Relaxed structures from a DFT study of Si on S's site in Ge4SeS3 (P-1)

They can include metastable forms and reference structures, such as a clean host or a free molecule. Learned potentials proposed many of the starting structures, and made any amorphous part.

A periodic cell (Ge32S23Se8Si, charge -2), relaxed in r2SCAN+rVV10 with forces of up to 0.11 eV/Å left:
64
Lattice="2.3529 -11.3034 -0.0003 -11.5463 -0.0593 -0.0006 -3.515 2.8268 -10.6645" pbc="T T T"
Ge -6.822 -7.476 -9.461
Ge -2.264 -1.666 -9.491
Ge -1.023 -7.46 -9.386
Ge -10.276 -4.658 -9.412
Ge -4.477 -4.612 -9.415
Ge -7.997 -1.807 -9.439
Ge -11.548 0.988 -9.449
Ge -5.595 0.991 -9.27
S -13.876 0.618 -9.176
S -9.22 -7.883 -9.11
S -3.389 -7.885 -9.05
S -12.645 -5.068 -9.118
S -6.862 -5.058 -9.12
S -10.379 -2.238 -9.117
S -4.638 -2.161 -9.096
S -8.034 0.593 -9.092
S -10.957 0.602 -7.079
Se -6.304 -7.836 -6.954
S -9.709 -5.059 -7.05
S -3.944 -5.028 -7.036
Se -1.776 -2.07 -6.986
Se -0.568 -7.664 -6.891
Se -7.512 -2.192 -6.942
S -5.259 0.624 -6.908
Ge -7.347 -4.705 -6.754
Ge -10.833 -1.766 -6.751
Ge -9.607 -7.468 -6.743
Ge -3.786 -7.423 -6.698
Ge -1.576 -4.613 -6.704
Ge -4.995 -1.756 -6.716
Ge -8.567 0.935 -6.714
Ge -3.069 1.245 -5.834
Ge -4.187 -9.56 -4.033
Ge -7.689 -6.788 -3.997
Ge -1.887 -6.706 -4.027
Ge -11.079 -3.923 -3.995
Ge -5.336 -3.859 -3.971
Ge -8.853 -1.144 -3.969
Ge -9.991 -9.551 -3.896
Ge -3.131 -1.025 -3.852
Si -1.791 -9.139 -3.789
Se -5.162 -6.403 -3.773
S -7.587 -9.176 -3.705
Se -10.913 -6.408 -3.743
S -8.722 -3.532 -3.655
S -2.991 -3.437 -3.673
Se -6.369 -0.789 -3.733
Se -12.176 -0.746 -3.683
S -4.664 -9.175 -1.645
S 1.154 -9.161 -1.558
S -8.06 -6.37 -1.606
S -2.32 -6.274 -1.644
S -5.795 -3.541 -1.591
S -0.044 -3.519 -1.632
S -9.243 -0.683 -1.605
S -3.489 -0.663 -1.517
Ge -7.043 -9.553 -1.351
Ge -1.259 -9.524 -1.421
Ge -4.675 -6.765 -1.289
Ge -8.178 -3.953 -1.29
Ge -2.444 -3.878 -1.321
Ge -10.441 -6.799 -1.232
Ge -5.868 -1.111 -1.229
Ge -11.575 -1.192 -1.132

A periodic cell (Ge32S23Se8Si), relaxed in r2SCAN+rVV10 with forces of up to 0.20 eV/Å left:
64
Lattice="2.3529 -11.3034 -0.0003 -11.5463 -0.0593 -0.0006 -3.515 2.8268 -10.6645" pbc="T T T"
Ge -6.816 -7.442 -9.4
Ge -1.042 -7.415 -9.36
Ge -2.271 -1.778 -9.437
Ge -8.061 -1.745 -9.433
Ge -11.513 1.062 -9.386
Ge -5.781 1.088 -9.423
Ge -4.472 -4.66 -9.32
Ge -10.322 -4.62 -9.331
S -9.228 -7.816 -9.099
S -6.875 -5.043 -9.058
S -10.429 -2.177 -9.068
S -4.639 -2.219 -9.068
S -13.907 0.598 -9.105
S -3.433 -7.842 -9
S -12.708 -5.069 -9.009
S -8.122 0.675 -9.034
S -9.779 -5.011 -6.976
S -5.056 0.548 -6.989
S -11.134 0.689 -7.024
Se -6.359 -7.799 -6.882
Se -0.55 -7.82 -6.872
S -3.999 -5.023 -6.922
Se -7.531 -2.154 -6.946
Se -1.797 -2.131 -6.93
Ge -9.596 -7.413 -6.705
Ge -7.404 -4.67 -6.69
Ge -5.007 -1.902 -6.704
Ge -10.864 -1.71 -6.706
Ge -2.604 0.948 -6.718
Ge -3.875 -7.412 -6.631
Ge -1.616 -4.663 -6.611
Ge -8.663 0.982 -6.625
Ge -3.856 -9.937 -4.991
Ge -9.877 -9.548 -3.959
Ge -7.667 -6.763 -3.967
Ge -11.143 -3.946 -3.95
Ge -5.355 -3.852 -3.973
Ge -8.854 -1.208 -3.996
Ge -2.088 -6.647 -3.913
Ge -3.146 -0.961 -3.839
Se -6.341 -0.899 -3.817
Se -12.126 -0.763 -3.757
S -7.473 -9.19 -3.744
Se -11.056 -6.46 -3.723
Se -5.165 -6.397 -3.694
S -3.004 -3.365 -3.664
S -8.767 -3.585 -3.649
Si -2.366 -9.034 -3.281
S -4.186 -9.11 -1.837
S 1.25 -9.163 -1.61
S -8.113 -6.371 -1.594
S -2.347 -6.133 -1.564
S -5.828 -3.519 -1.58
S -0.072 -3.449 -1.589
S -9.194 -0.686 -1.625
Ge -6.721 -9.577 -1.491
S -3.441 -0.677 -1.459
Ge -10.473 -6.808 -1.264
Ge -8.215 -3.953 -1.287
Ge -2.49 -3.757 -1.308
Ge -11.6 -1.091 -1.279
Ge -1.127 -9.58 -1.2
Ge -4.619 -6.783 -1.207
Ge -5.868 -1.081 -1.242

A periodic cell (Ge32S23Se8Si, charge +2), relaxed in r2SCAN+rVV10 with forces of up to 0.13 eV/Å left:
64
Lattice="2.3529 -11.3034 -0.0003 -11.5463 -0.0593 -0.0006 -3.515 2.8268 -10.6645" pbc="T T T"
Ge -8.073 -1.735 -9.475
Ge -2.298 -1.731 -9.48
Ge -12.523 -7.465 -9.356
Ge -6.859 -7.372 -9.417
Ge -11.468 1.045 -9.393
Ge -10.289 -4.631 -9.307
Ge -4.554 -4.526 -9.262
Ge -5.728 1.01 -9.34
S -3.407 -7.852 -9.073
S -9.223 -7.827 -9.081
S -10.427 -2.19 -9.073
S -4.659 -2.12 -9.059
S -13.885 0.617 -9.104
S -8.097 0.709 -9.109
S -12.675 -5.078 -8.971
S -6.918 -4.97 -9.017
Se -7.554 -2.122 -6.975
S -11.07 0.652 -7.028
Se -6.383 -7.768 -6.924
Se -0.554 -7.832 -6.85
S -9.785 -5.029 -6.945
S -4.033 -4.968 -6.933
Se -1.751 -2.172 -6.919
S -5.1 0.613 -6.938
Ge -9.584 -7.428 -6.674
Ge -5.061 -1.845 -6.683
Ge -10.79 -1.745 -6.713
Ge -8.658 1.005 -6.725
Ge -2.646 0.98 -6.732
Ge -3.931 -7.356 -6.628
Ge -1.627 -4.698 -6.6
Ge -7.42 -4.639 -6.635
Ge -3.947 -9.886 -4.905
Ge -2.891 -1.262 -4.514
Ge -9.028 -1.208 -4.073
Ge -5.312 -3.897 -4.011
Ge -9.922 -9.588 -3.852
Ge -7.668 -6.758 -3.926
Ge -11.122 -4.016 -3.948
Se -6.541 -0.872 -3.922
S -7.53 -9.194 -3.693
Se -5.146 -6.42 -3.709
S -8.766 -3.582 -3.702
S -2.916 -3.551 -3.731
Se -12.099 -0.815 -3.715
Ge -1.888 -6.958 -3.636
Se -10.96 -6.543 -3.644
Si -2.438 -9.409 -3.021
S -3.812 0.049 -2.155
S -4.244 -9.13 -1.679
S -5.784 -3.414 -1.65
S -8.013 -6.311 -1.559
S -0.006 -3.534 -1.565
S -9.269 -0.715 -1.642
Ge -6.845 -9.624 -1.421
S 1.386 -9.132 -1.423
S -2.31 -6.142 -1.423
Ge -2.432 -3.728 -1.358
Ge -6.024 -0.97 -1.419
Ge -8.168 -3.89 -1.34
Ge -10.342 -6.766 -1.166
Ge -4.622 -6.748 -1.195
Ge -11.627 -1.188 -1.219
Ge -0.825 -9.471 -0.551

A periodic cell (Ge32S23Se8Si, charge -1, atomic moments summing to 0.6 μB), relaxed in r2SCAN+rVV10:
64
Lattice="2.3529 -11.3034 -0.0003 -11.5463 -0.0593 -0.0006 -3.515 2.8268 -10.6645" pbc="T T T"
Ge -2.259 -1.681 -9.488
Ge -11.539 0.986 -9.455
Ge -6.823 -7.468 -9.449
Ge -1.027 -7.469 -9.373
Ge -10.277 -4.664 -9.386
Ge -4.493 -4.613 -9.405
Ge -8.009 -1.806 -9.432
Ge -5.615 0.991 -9.281
S -13.874 0.611 -9.188
S -9.211 -7.879 -9.118
S -3.396 -7.887 -9.056
S -12.645 -5.087 -9.068
S -6.876 -5.049 -9.108
S -10.389 -2.243 -9.108
S -4.641 -2.173 -9.111
S -8.045 0.601 -9.09
S -10.966 0.602 -7.081
Se -6.315 -7.834 -6.955
S -9.716 -5.07 -7.036
S -3.969 -5.023 -7.038
Se -1.777 -2.079 -6.978
Se -0.558 -7.696 -6.885
Se -7.517 -2.185 -6.942
S -5.246 0.624 -6.921
Ge -9.592 -7.482 -6.748
Ge -3.799 -7.426 -6.709
Ge -7.355 -4.698 -6.738
Ge -1.615 -4.606 -6.683
Ge -10.829 -1.769 -6.741
Ge -4.999 -1.765 -6.726
Ge -8.585 0.933 -6.718
Ge -3.059 1.218 -5.902
Ge -4.194 -9.578 -4.016
Ge -7.685 -6.791 -3.998
Ge -11.076 -3.875 -3.99
Ge -5.319 -3.863 -3.978
Ge -8.872 -1.136 -3.968
Ge -9.967 -9.565 -3.926
Ge -1.817 -6.758 -3.941
Ge -3.086 -1.068 -3.887
Si -1.802 -9.184 -3.846
Se -10.924 -6.379 -3.755
Se -5.163 -6.4 -3.758
S -7.584 -9.182 -3.694
S -8.716 -3.525 -3.662
S -2.954 -3.477 -3.668
Se -12.154 -0.751 -3.666
Se -6.384 -0.77 -3.741
S -4.669 -9.176 -1.654
S 1.126 -9.137 -1.576
S -8.068 -6.366 -1.612
S -2.311 -6.288 -1.633
S -5.785 -3.528 -1.605
S -0.014 -3.527 -1.619
S -9.23 -0.685 -1.595
S -3.492 -0.642 -1.545
Ge -1.271 -9.506 -1.412
Ge -7.051 -9.562 -1.338
Ge -4.687 -6.77 -1.277
Ge -8.17 -3.944 -1.296
Ge -2.407 -3.873 -1.306
Ge -10.447 -6.782 -1.227
Ge -5.859 -1.1 -1.225
Ge -11.545 -1.203 -1.077

A periodic cell (Ge32S23Se8Si, charge +1, atomic moments summing to 0.6 μB), relaxed in r2SCAN+rVV10:
64
Lattice="2.3529 -11.3034 -0.0003 -11.5463 -0.0593 -0.0006 -3.515 2.8268 -10.6645" pbc="T T T"
Ge -6.824 -7.391 -9.457
Ge -12.548 -7.483 -9.371
Ge -8.025 -1.754 -9.424
Ge -2.223 -1.791 -9.432
Ge -11.435 1.047 -9.389
Ge -5.708 1.06 -9.364
Ge -10.299 -4.636 -9.33
Ge -4.517 -4.633 -9.346
S -9.196 -7.829 -9.097
S -6.91 -5.004 -9.052
S -10.395 -2.194 -9.071
S -4.61 -2.2 -9.07
S -13.824 0.591 -9.095
S -3.381 -7.868 -9.007
S -12.689 -5.083 -9.025
S -8.056 0.676 -8.988
S -9.782 -5.021 -6.967
S -4 -5.015 -6.965
S -11.009 0.649 -7.009
Se -6.336 -7.77 -6.944
Se -0.52 -7.824 -6.88
Se -7.503 -2.15 -6.945
Se -1.753 -2.134 -6.924
S -5.006 0.537 -6.95
Ge -9.571 -7.416 -6.697
Ge -3.852 -7.395 -6.657
Ge -7.41 -4.667 -6.667
Ge -4.971 -1.938 -6.699
Ge -10.8 -1.768 -6.713
Ge -8.603 1.043 -6.651
Ge -2.549 0.968 -6.717
Ge -1.609 -4.669 -6.641
Ge -3.817 -9.991 -4.988
Ge -9.878 -9.578 -3.988
Ge -11.186 -3.965 -3.955
Ge -5.369 -3.857 -3.985
Ge -8.92 -1.197 -4.02
Ge -7.721 -6.759 -3.944
Ge -2.137 -6.627 -3.86
Ge -3.119 -0.991 -3.887
Se -6.393 -0.897 -3.854
S -7.496 -9.183 -3.725
Se -11.108 -6.487 -3.709
Se -5.21 -6.387 -3.698
S -8.805 -3.577 -3.679
S -3.009 -3.38 -3.657
Se -12.116 -0.784 -3.745
Si -2.496 -8.979 -3.182
S -4.274 -9.064 -1.762
S 1.201 -9.175 -1.619
S -8.15 -6.357 -1.586
S -5.859 -3.478 -1.602
S -0.075 -3.472 -1.585
S -9.211 -0.705 -1.641
Ge -6.801 -9.601 -1.454
S -2.4 -6.106 -1.533
S -3.478 -0.674 -1.499
Ge 1.035 -6.749 -1.252
Ge -8.25 -3.928 -1.318
Ge -2.497 -3.726 -1.293
Ge -11.605 -1.125 -1.259
Ge -5.909 -1.047 -1.284
Ge -1.115 -9.623 -1.209
Ge -4.696 -6.706 -1.197

A periodic cell (Ge32S23Se8Si, charge +4), relaxed in r2SCAN+rVV10:
64
Lattice="2.3529 -11.3034 -0.0003 -11.5463 -0.0593 -0.0006 -3.515 2.8268 -10.6645" pbc="T T T"
Ge -4.753 -4.598 -9.483
Ge -12.566 -7.51 -9.433
Ge -7.005 -7.412 -9.393
Ge -8.055 -1.816 -9.392
Ge -2.317 -1.812 -9.433
Ge -5.731 0.872 -9.377
Ge -11.501 1.006 -9.398
Ge -10.298 -4.68 -9.315
S -9.37 -7.899 -9.07
S -3.411 -7.939 -9.144
S -12.746 -5.094 -9.102
S -10.441 -2.268 -9.051
S -4.696 -2.195 -9.108
S -13.878 0.548 -9.115
S -7.087 -5.008 -9.017
S -8.119 0.606 -9.045
S -4.195 -4.97 -7.115
S -5.229 0.644 -7.026
Se -0.678 -7.859 -6.948
Se -6.468 -7.81 -6.923
S -9.883 -5.096 -6.94
Ge -1.887 -4.582 -6.945
Se -7.595 -2.156 -6.89
Se -1.772 -2.159 -6.901
S -10.886 0.53 -6.919
Ge -2.869 0.935 -6.773
Ge -9.721 -7.487 -6.713
Ge -4.029 -7.341 -6.672
Ge -10.737 -1.924 -6.699
Ge -5.095 -1.766 -6.68
Ge -8.455 0.972 -6.66
Ge -7.493 -4.684 -6.616
Ge -9.528 -9.841 -4.733
Ge -2.172 -5.842 -4.739
Ge -7.765 -6.821 -4.006
Ge -5.332 -3.896 -3.967
Ge -11.035 -3.58 -3.979
Se 0.12 -6.468 -3.907
Ge -2.867 -1.197 -3.922
Ge -8.635 -0.97 -3.942
Ge -3.624 -9.278 -3.806
S -7.448 -9.217 -3.756
Se -5.266 -6.418 -3.727
S -8.673 -3.416 -3.694
Se -11.897 -0.933 -3.689
Se -6.085 -0.552 -3.749
S -2.852 -3.706 -3.598
Si -1.265 -8.106 -2.806
S 0.574 -8.917 -1.814
S -4.567 -9.176 -1.582
S -8.214 -6.317 -1.64
S -5.796 -3.565 -1.629
S 0.101 -3.572 -1.551
S -3.313 -0.948 -1.499
S -9.065 -0.711 -1.534
Ge -6.956 -9.614 -1.361
S -2.267 -6.601 -1.442
Ge -8.184 -3.875 -1.35
Ge -5.745 -1.162 -1.287
Ge -4.705 -6.823 -1.224
Ge -10.537 -6.51 -1.229
Ge -2.244 -4.041 -1.154
Ge -11.42 -1.182 -1.121
Ge -1.11 -10.041 -0.438

A periodic cell (Ge32S23Se8Si, charge +3, atomic moments summing to 0.6 μB), relaxed in r2SCAN+rVV10:
64
Lattice="2.3529 -11.3034 -0.0003 -11.5463 -0.0593 -0.0006 -3.515 2.8268 -10.6645" pbc="T T T"
Ge -6.885 -7.346 -9.46
Ge -8.073 -1.769 -9.455
Ge -2.286 -1.721 -9.492
Ge -12.496 -7.445 -9.381
Ge -11.426 1.039 -9.377
Ge -10.276 -4.642 -9.305
Ge -4.565 -4.513 -9.275
Ge -5.72 0.973 -9.342
S -3.397 -7.868 -9.129
S -9.223 -7.836 -9.081
S -4.648 -2.095 -9.06
S -13.837 0.622 -9.093
S -8.079 0.675 -9.06
S -12.666 -5.065 -8.975
S -6.928 -4.956 -9.022
S -10.414 -2.204 -9.037
Se -7.526 -2.132 -6.983
S -10.989 0.632 -6.986
Se -6.396 -7.756 -6.947
Se -0.569 -7.833 -6.865
S -9.773 -5.035 -6.948
S -4.008 -4.986 -6.947
Se -1.707 -2.186 -6.914
S -5.061 0.605 -6.925
Ge -9.593 -7.43 -6.67
Ge -3.929 -7.357 -6.707
Ge -5.035 -1.859 -6.689
Ge -10.742 -1.774 -6.674
Ge -2.606 1 -6.719
Ge -8.628 1.067 -6.723
Ge -7.409 -4.655 -6.624
Ge -1.604 -4.729 -6.597
Ge -3.977 -9.937 -4.972
Ge -2.834 -1.3 -4.582
Ge -9.055 -1.186 -4.07
Ge -5.305 -3.9 -4.036
Se -6.552 -0.873 -3.952
Ge -7.691 -6.76 -3.914
Ge -11.152 -4.014 -3.939
Ge -9.916 -9.603 -3.839
S -2.905 -3.578 -3.761
S -7.53 -9.188 -3.658
Ge -1.953 -6.902 -3.663
Se -11.005 -6.55 -3.652
Se -5.169 -6.414 -3.703
S -8.802 -3.556 -3.717
Se -12.074 -0.824 -3.678
Si -2.548 -9.372 -2.973
S -3.855 0.089 -2.154
S -5.779 -3.402 -1.668
S -4.298 -9.123 -1.61
S -8.04 -6.284 -1.558
S -9.256 -0.718 -1.644
S 0.006 -3.549 -1.547
Ge -6.893 -9.631 -1.371
S 1.359 -9.126 -1.412
S -2.337 -6.136 -1.421
Ge -8.171 -3.864 -1.359
Ge -2.425 -3.724 -1.386
Ge -6.033 -0.974 -1.426
Ge -10.37 -6.752 -1.178
Ge -4.658 -6.707 -1.198
Ge -11.601 -1.212 -1.179
Ge -0.828 -9.487 -0.508

A periodic cell (Ge32S23Se8Si, charge -2), relaxed in r2SCAN+rVV10 with forces of up to 0.20 eV/Å left:
64
Lattice="2.3529 -11.3034 -0.0003 -11.5463 -0.0593 -0.0006 -3.515 2.8268 -10.6645" pbc="T T T"
Ge -1.149 -7.412 -9.493
Ge -6.914 -7.425 -9.438
Ge -10.308 -4.621 -9.436
Ge -8.031 -1.774 -9.445
Ge -11.478 1.062 -9.394
Ge -5.714 1.062 -9.38
Ge -4.395 -4.691 -9.259
Ge -13.691 -1.906 -9.322
Si -12.73 -5.033 -9.206
S -3.524 -7.866 -9.067
S -9.28 -7.838 -9.065
S -6.871 -5.023 -9.103
S -4.515 -2.27 -9.067
S -10.376 -2.169 -9.098
S -13.823 0.543 -9.096
S -8.086 0.633 -9.07
S -9.757 -4.985 -7.062
Se -0.636 -7.809 -7.004
Se -7.473 -2.162 -6.956
S -10.943 0.629 -7.028
S -5.131 0.598 -7.033
Se -6.41 -7.797 -6.936
S -4.028 -5.024 -6.925
Se -1.705 -2.124 -6.852
Ge -7.378 -4.697 -6.756
Ge -1.604 -4.667 -6.801
Ge -3.892 -7.436 -6.676
Ge -10.744 -1.777 -6.719
Ge -4.975 -1.789 -6.72
Ge -8.593 0.999 -6.707
Ge -2.755 0.995 -6.739
Ge -9.726 -7.353 -6.608
Ge -1.837 -6.726 -4.068
Ge -11.107 -3.957 -4.061
Ge -4.132 -9.489 -3.962
Ge -5.328 -3.853 -3.981
Ge -3.122 -1.072 -3.968
Ge -9.964 -9.485 -3.949
Ge -7.745 -6.723 -3.912
Ge -8.921 -1.114 -3.937
Se -10.923 -6.42 -3.79
Se -5.198 -6.376 -3.76
Se -12.172 -0.725 -3.779
Se -6.402 -0.715 -3.751
S -1.755 -9.164 -3.682
S -7.581 -9.126 -3.652
S -8.723 -3.504 -3.675
S -2.969 -3.472 -3.664
S -2.269 -6.313 -1.668
S -0.041 -3.493 -1.675
S 1.153 -9.219 -1.586
S -4.624 -9.147 -1.599
S -5.807 -3.49 -1.609
S -9.308 -0.667 -1.577
S -3.51 -0.66 -1.587
S -7.981 -6.304 -1.541
Ge -7.023 -9.543 -1.284
Ge -1.231 -9.525 -1.32
Ge -4.647 -6.715 -1.254
Ge -8.203 -3.914 -1.317
Ge -2.377 -3.926 -1.331
Ge -5.879 -1.081 -1.258
Ge -0.15 -1.06 -1.244
Ge -10.212 -6.949 -0.633

A periodic cell (Ge32S23Se8Si), relaxed in r2SCAN+rVV10 with forces of up to 0.15 eV/Å left:
64
Lattice="2.3529 -11.3034 -0.0003 -11.5463 -0.0593 -0.0006 -3.515 2.8268 -10.6645" pbc="T T T"
Ge -1.492 -7.221 -10.195
Ge -6.783 -7.452 -9.408
Ge -8.059 -1.842 -9.398
Ge -2.25 -1.754 -9.378
Ge -11.434 1.027 -9.408
Ge -5.775 1.047 -9.422
Ge -10.167 -4.753 -9.314
Ge -4.39 -4.607 -9.267
S -3.605 -7.852 -9.167
S -13.87 0.648 -9.202
S -9.177 -7.866 -9.09
S -6.77 -5.032 -9.059
S -10.411 -2.31 -9.056
S -4.611 -2.17 -9.064
S -8.132 0.586 -9.08
Si -12.463 -5.484 -8.67
Se -0.546 -7.396 -7.178
S -5.157 0.719 -7.06
S -9.547 -5.076 -6.983
S -10.94 0.59 -7.03
Se -6.337 -7.822 -6.906
S -4.035 -4.975 -6.916
Se -7.49 -2.163 -6.91
Se -1.798 -1.982 -6.893
Ge -2.828 1.256 -6.916
Ge -3.799 -7.404 -6.752
Ge -9.57 -7.443 -6.718
Ge -7.207 -4.691 -6.678
Ge -10.803 -1.804 -6.715
Ge -4.994 -1.698 -6.702
Ge -8.575 0.95 -6.707
Ge -1.716 -4.506 -6.506
Ge -9.899 -9.602 -3.957
Ge -4.191 -9.528 -3.976
Ge -11.068 -3.92 -4.009
Ge -7.712 -6.789 -3.897
Ge -1.983 -6.705 -3.95
Ge -5.303 -3.881 -3.93
Ge -8.882 -1.159 -3.946
Ge -3.075 -1.092 -3.936
Se -10.982 -6.457 -3.814
S -1.815 -9.135 -3.716
Se -5.198 -6.41 -3.695
S -8.677 -3.558 -3.661
Se -12.117 -0.789 -3.651
Se -6.378 -0.744 -3.731
S -7.567 -9.201 -3.588
S -2.925 -3.484 -3.602
S -4.605 -9.203 -1.593
S 1.015 -9.054 -1.58
S -2.272 -6.357 -1.558
S 0.053 -3.652 -1.612
S -5.793 -3.541 -1.57
S -9.236 -0.73 -1.551
S -3.519 -0.641 -1.582
S -8.158 -6.354 -1.546
Ge -1.406 -9.527 -1.352
Ge 0.956 -6.557 -1.309
Ge -2.331 -3.953 -1.252
Ge -8.187 -3.929 -1.297
Ge -6.984 -9.632 -1.238
Ge -4.682 -6.785 -1.173
Ge -5.878 -1.127 -1.233
Ge -11.585 -1.229 -1.126

A periodic cell (Ge32S23Se8Si, charge +2), relaxed in r2SCAN+rVV10 with forces of up to 0.11 eV/Å left:
64
Lattice="2.3529 -11.3034 -0.0003 -11.5463 -0.0593 -0.0006 -3.515 2.8268 -10.6645" pbc="T T T"
Ge -1.476 -7.318 -10.212
Ge -4.759 -4.412 -9.927
Ge -6.812 -7.424 -9.431
Ge -8.141 -1.821 -9.373
Ge -2.314 -1.749 -9.393
Ge -5.734 0.895 -9.398
Ge -11.432 1.043 -9.353
S -3.552 -8.02 -9.253
S -9.185 -7.842 -9.079
S -6.95 -4.99 -9.127
Ge -10.464 -4.637 -9.092
S -4.726 -2.104 -9.146
S -13.877 0.639 -9.139
S -8.123 0.601 -9.079
S -10.519 -2.236 -8.983
Si -1.236 -5.616 -8.463
S -3.241 -5.131 -7.506
Se -0.545 -7.424 -7.001
S -5.164 0.648 -7.007
S -10.923 0.682 -6.979
Se -6.235 -7.725 -6.949
Ge -3.648 -7.533 -6.891
S -9.569 -5.032 -6.876
Se -7.581 -2.117 -6.898
Se -1.839 -1.892 -6.814
Ge -2.824 1.15 -6.824
Ge -9.522 -7.421 -6.714
Ge -7.213 -4.626 -6.728
Ge -5.071 -1.772 -6.722
Ge -8.542 1.029 -6.705
Ge -10.841 -1.698 -6.624
Ge -1.725 -4.195 -5.758
Ge -9.837 -9.623 -3.998
Ge -4.201 -9.508 -4.001
Ge -1.877 -6.758 -3.962
Ge -3.083 -0.995 -3.973
Ge -7.672 -6.826 -3.932
Ge -10.969 -3.953 -3.898
Ge -5.42 -3.859 -3.921
Ge -8.863 -1.164 -3.945
S -1.785 -9.132 -3.741
Se -10.92 -6.484 -3.731
Se -5.17 -6.371 -3.719
S -2.974 -3.445 -3.673
Se -12.115 -0.808 -3.665
Se -6.366 -0.722 -3.748
S -7.513 -9.231 -3.625
S -8.607 -3.581 -3.641
S -4.6 -9.195 -1.616
S 1.078 -9.111 -1.581
S -5.772 -3.514 -1.555
S -3.521 -0.633 -1.614
S -8.089 -6.383 -1.547
S -2.339 -6.343 -1.537
S 0.091 -3.695 -1.535
S -9.231 -0.756 -1.549
Ge -1.369 -9.549 -1.383
Ge -6.986 -9.654 -1.258
Ge -10.46 -6.712 -1.256
Ge -8.159 -3.945 -1.259
Ge -4.776 -6.794 -1.207
Ge -2.28 -3.931 -1.204
Ge -11.568 -1.244 -1.15
Ge -5.89 -1.09 -1.238

A periodic cell (Ge32S23Se8Si, charge -1, atomic moments summing to 0.5 μB), relaxed in r2SCAN+rVV10:
64
Lattice="2.3529 -11.3034 -0.0003 -11.5463 -0.0593 -0.0006 -3.515 2.8268 -10.6645" pbc="T T T"
Ge -1.259 -7.294 -9.59
Ge -10.428 -4.517 -9.527
Ge -6.885 -7.415 -9.442
Ge -8.044 -1.755 -9.429
Ge -11.475 1.039 -9.381
Ge -5.724 1.071 -9.369
Si -12.891 -4.885 -9.236
Ge -4.381 -4.67 -9.214
Ge -13.691 -1.941 -9.25
S -9.256 -7.845 -9.113
S -3.563 -7.846 -9.069
S -6.899 -5.015 -9.12
S -4.524 -2.258 -9.059
S -10.407 -2.12 -9.092
S -13.829 0.578 -9.104
S -8.094 0.645 -9.069
Se -0.651 -7.713 -7.073
S -9.835 -4.984 -7.133
S -10.939 0.637 -7
S -5.147 0.626 -7.03
Se -6.404 -7.795 -6.925
S -4.087 -4.999 -6.873
Se -7.499 -2.153 -6.947
Ge -7.466 -4.691 -6.786
Ge -1.699 -4.584 -6.819
Se -1.749 -2.052 -6.772
Ge -2.78 1.085 -6.771
Ge -9.726 -7.35 -6.749
Ge -3.896 -7.42 -6.665
Ge -10.758 -1.763 -6.695
Ge -4.992 -1.77 -6.705
Ge -8.578 0.998 -6.698
Ge -9.895 -9.561 -4.008
Ge -4.156 -9.501 -3.963
Ge -7.653 -6.787 -3.992
Ge -1.868 -6.723 -3.998
Ge -11.098 -3.929 -3.982
Ge -5.304 -3.872 -3.947
Ge -8.901 -1.113 -3.932
Ge -3.094 -1.085 -3.927
S -1.777 -9.146 -3.694
Se -10.915 -6.432 -3.731
Se -5.15 -6.394 -3.708
S -8.718 -3.512 -3.672
Se -12.136 -0.77 -3.702
Se -6.385 -0.725 -3.745
S -7.53 -9.181 -3.638
S -2.946 -3.482 -3.609
S -4.602 -9.179 -1.581
S 1.141 -9.185 -1.639
S -8.026 -6.329 -1.616
S -2.234 -6.334 -1.61
S -5.812 -3.503 -1.586
S 0.008 -3.54 -1.603
S -9.257 -0.697 -1.552
S -3.511 -0.64 -1.566
Ge -1.264 -9.517 -1.333
Ge -8.204 -3.907 -1.315
Ge -2.356 -3.94 -1.272
Ge -6.993 -9.577 -1.247
Ge -4.618 -6.766 -1.172
Ge -11.62 -1.158 -1.152
Ge -5.882 -1.084 -1.243
Ge -10.335 -6.872 -1.108

A periodic cell (Ge32S23Se8Si, charge +1, atomic moments summing to 0.6 μB), relaxed in r2SCAN+rVV10:
64
Lattice="2.3529 -11.3034 -0.0003 -11.5463 -0.0593 -0.0006 -3.515 2.8268 -10.6645" pbc="T T T"
Ge -1.556 -7.222 -10.223
Ge -6.781 -7.454 -9.422
Ge -8.067 -1.869 -9.393
Ge -2.288 -1.727 -9.437
Ge -11.431 1.015 -9.398
Ge -5.768 0.994 -9.438
Ge -4.426 -4.587 -9.32
S -3.588 -7.898 -9.199
Ge -10.193 -4.758 -9.247
S -13.874 0.668 -9.193
S -9.16 -7.876 -9.076
S -6.779 -5.03 -9.055
S -4.647 -2.166 -9.08
S -8.124 0.565 -9.088
S -10.425 -2.35 -9.031
Si -12.428 -5.61 -8.581
Se -0.493 -7.441 -7.093
S -5.169 0.705 -7.074
S -9.522 -5.096 -6.962
S -10.937 0.583 -7.022
Se -6.298 -7.833 -6.923
S -4.034 -4.996 -6.949
Se -7.505 -2.172 -6.905
Se -1.816 -1.995 -6.925
Ge -2.832 1.205 -6.897
Ge -3.77 -7.422 -6.774
Ge -9.502 -7.469 -6.704
Ge -7.187 -4.691 -6.666
Ge -10.824 -1.809 -6.687
Ge -5.011 -1.709 -6.705
Ge -8.561 0.937 -6.711
Ge -1.774 -4.472 -6.487
Ge -9.866 -9.591 -3.975
Ge -4.186 -9.52 -3.99
Ge -1.958 -6.689 -3.967
Ge -11.076 -3.897 -3.971
Ge -8.871 -1.153 -3.967
Ge -3.081 -1.057 -3.951
Ge -7.695 -6.778 -3.908
Ge -5.331 -3.868 -3.923
Se -10.97 -6.428 -3.775
S -1.806 -9.103 -3.718
Se -5.191 -6.395 -3.675
S -8.7 -3.552 -3.654
Se -12.109 -0.77 -3.65
Se -6.365 -0.741 -3.745
S -7.545 -9.192 -3.597
S -2.948 -3.455 -3.63
S -4.592 -9.213 -1.603
S 1.024 -9.038 -1.564
S -2.306 -6.328 -1.585
S 0.011 -3.599 -1.572
S -5.806 -3.531 -1.564
S -9.215 -0.728 -1.564
S -3.525 -0.618 -1.603
S -8.147 -6.35 -1.549
Ge -1.414 -9.51 -1.352
Ge -6.97 -9.624 -1.25
Ge 0.992 -6.557 -1.283
Ge -8.192 -3.924 -1.288
Ge -2.39 -3.917 -1.27
Ge -4.69 -6.797 -1.175
Ge -11.548 -1.19 -1.153
Ge -5.883 -1.111 -1.241
